DFT results

* monoclinic Mg2CoNb2O8 (space group C2/c): r2SCAN+U Co local moment 2.61 Bohr magnetons
* rhombohedral Li4AgU3S8 (space group R-3m): DFT (r2SCAN) U local moment 2.13 Bohr magnetons